Computed values

crystal  symmetry  system  functional  remark  result
gersdorffite-P213 (NiAsS)  -  -  r2SCAN  -  bulk modulus of elasticity 111 GPa
InPdTi$_{2}$  P4/mmm  -  r2SCAN  -  Néel temperature T$_{N}$ 153 K; magnetic transition temperature (MFA) 313 K; Weiss constant θ 261 K
AlSb (100)/CdSnAs$_{2}$ (100) interface, coincidence cell 3  -  -  r²SCAN+rVV10  -  potential energy step across the interfacial dipole layer 0.79 eV
LaAuOSe  P21  -  r²SCAN+rVV10  -  theoretical lowest direct energy gap with spin–orbit effects 1.56 eV
TaYbBa$_{2}$O$_{6}$  R$\bar{3}$  -  r2SCAN  -  net magnetic moment μ 0.10 μB/atom
Yb$_{3}$Si$_{5}$/AlP (110) Schottky contact  -  -  r2SCAN  -  interfacial energy 0.26 J/m^2
Y2Ir2Ga  Immm  193Ir Mössbauer spectrum  r2SCAN  -  quadrupole splitting (QS) at the Ir site -6.33 mm/s; principal component of the electric field gradient at the iridium site -37.3 ×10²¹ V/m²; η of the EFG at Ir 0.79
HgAgRb$_{2}$Cl$_{6}$  P2$_{1}$/c  -  r²SCAN+rVV10  -  principal component of the electric field gradient at the silver site -2.24 ×10²¹ V/m²; η of the EFG at Ag 0.11
GaIr$_{2}$Ba$_{2}$  C2/c  -  r2SCAN  -  principal component of the electric field gradient at the iridium site -23.3 ×10²¹ V/m²; η of the EFG at Ir 0.54
IrAuAc$_{2}$O$_{8}$  P$\bar{1}$  193Ir Mössbauer effect  r2SCAN  -  quadrupole splitting (QS) at the Ir site 3.04 mm/s; principal component of the electric field gradient at the iridium site 18.6 ×10²¹ V/m²; η of the EFG at Ir 0.61
RhOsLaB$_{2}$  F222  189Os Mössbauer effect  r2SCAN  -  Os quadrupole interaction eQV_zz 25.04 mm/s; principal component of the electric field gradient at the osmium site 35.2 ×10²¹ V/m²; η of the EFG at Os 0.12
InAlN (In fraction 0.1875)/GaN heterojunction, strained to ZnO (0001)  -  -  HSE06 + spin-orbit coupling  this method failed a lab check: barrier for holes  valence band lineup (In$_{0.1875}$Al$_{0.8125}$N measured from GaN) -0.360 eV
Pd$_{9}$CoCr$_{2}$  P4/mmm  -  r²SCAN + spin-orbit coupling  -  orbital moment per Cr atom (M ∥ c) 0.017 μB; orbital moment per Co atom (M ∥ c) 0.099 μB; orbital contribution to the Cr magnetic moment with spins oriented along the a axis 0.018 μB; orbital contribution to the Co magnetic moment with spins oriented along the a axis 0.098 μB
Nb$_{3}$AgO$_{8}$  Ibam  Co-on-Nb substitution, site 8j at 0.24 0.23 0, in equilibrium with the phases into which the crystal would decompose  r²SCAN with HSE06 band edges  further charges may be stable  defect formation energy E^f for a mid-gap Fermi level 1.68 eV
InGaP$_{2}$ (001) [zincblende (100)]/MgGeP$_{2}$ (001) interface  -  -  r²SCAN+rVV10 with HSE06 band edges  this method missed its lab check  conduction band lineup (InGaP$_{2}$ measured from MgGeP$_{2}$) -0.01 eV
InIrY$_{2}$  P4/mmm  -  r2SCAN  -  principal component of the electric field gradient at the iridium site 8.11 ×10²¹ V/m²; η of the EFG at Ir 0.00; Ir quadrupolar coupling magnitude 160 MHz; highest Ir NQR frequency 80.0 MHz
WCa$_{3}$O$_{6}$  R$\bar{3}$  Ca self-interstitial, in the growth that favours it most  r²SCAN with HSE06 band edges  further charges may be stable  defect formation energy E^f for a mid-gap Fermi level 0.51 eV
Ga$_{2}$Ni$_{2}$Ce$_{3}$  Pbcm  -  r2SCAN  -  mean atoms-in-molecules (AIM) charge on Ce 1.12 e; mean atoms-in-molecules (AIM) charge on Ni -0.84 e; mean atoms-in-molecules (AIM) charge on Ga -0.84 e
Zn$_{6}$Au$_{2}$Pt  Fmmm  -  r2SCAN  -  principal component of the electric field gradient at the platinum site -12.2 ×10²¹ V/m²; η of the EFG at Pt 0.01; principal component of the electric field gradient at the gold site -14.9 ×10²¹ V/m²; η of the EFG at Au 0.14; Au quadrupolar coupling magnitude 197 MHz; highest Au NQR frequency 98.7 MHz
Ba4InSbO8  Cmmm  holes  HSE06 + spin-orbit coupling  -  absolute Seebeck coefficient S(T = 300 K) at doping level N = 1e+18 cm⁻³ 643 μV/K; absolute Seebeck coefficient S(T = 300 K) at doping level N = 1e+19 cm⁻³ 445 μV/K; absolute Seebeck coefficient S(T = 300 K) at doping level N = 1e+20 cm⁻³ 251 μV/K; absolute Seebeck coefficient S(T = 300 K) at doping level N = 1e+21 cm⁻³ 91 μV/K
CoFeP  P$\bar{6}$2m  -  r²SCAN + spin-orbit coupling  -  magnetocrystalline anisotropy constant 0.025 MJ/m³; E$_{MAE}$ 0.0051 meV per magnetic atom
Mn$_{2}$FrF$_{6}$  Imma  -  r²SCAN+U  -  formation energy relative to the convex hull 0.0 meV per atom; D$_{calc}$ 4.92 g/cm^3; formation energy E$_{f}$ calculated with spin–orbit coupling (SOC) -2.958 eV per atom
AuLu$_{2}$  Pnma  -  r2SCAN  -  principal component of the electric field gradient at the gold site 20.8 ×10²¹ V/m²; η of the EFG at Au 0.88; Au quadrupolar coupling magnitude 275 MHz; highest Au NQR frequency 154 MHz
tetragonal ZrO$_{2}$  -  Fe interstitial, in the growth that favours it most  r²SCAN with HSE06 band edges  further charges may be stable  defect formation energy E^f for a mid-gap Fermi level 2.18 eV
CaRhIrSn2  P4/nmm  -  r2SCAN  -  principal component of the electric field gradient at the iridium site -7.75 ×10²¹ V/m²; η of the EFG at Ir 0.00; Ir quadrupolar coupling magnitude 153 MHz; highest Ir NQR frequency 76.4 MHz
PuCoAcO$_{6}$  C2  -  r²SCAN+U  -  mean atomic volume 15.0 A^3/atom
AuCuY$_{2}$  Amm2  -  r2SCAN  -  Au quadrupolar coupling magnitude 308 MHz; highest Au NQR frequency 167 MHz
Li2PbPuS4  P2/m  -  r2SCAN  -  theoretical E$_{gap}$ with SO coupling 0.24 eV
Ga$_{2}$BaSe$_{4}$  I422  -  r²SCAN+rVV10  -  F$_{vib}$(200 K) -4 meV per atom
BiDy$_{2}$K$_{3}$Te$_{6}$  C2/m  -  HSE06  4f levels left out  theoretical E$_{gap}$ with SO coupling 1.93 eV; theoretical lowest direct energy gap with spin–orbit effects 1.95 eV
Bi$_{2}$Ba$_{2}$O$_{7}$  Imma  Ba self-interstitial, in equilibrium with the phases into which the crystal would decompose  r²SCAN with HSE06 band edges  further charges may be stable  defect formation energy E^f for a mid-gap Fermi level 2.64 eV
La2AuAl7  P4mm  197Au Mössbauer spectrum  r2SCAN  -  quadrupole splitting (QS) at the Au site 0.12 mm/s; principal component of the electric field gradient at the gold site 1.17 ×10²¹ V/m²; η of the EFG at Au 0.00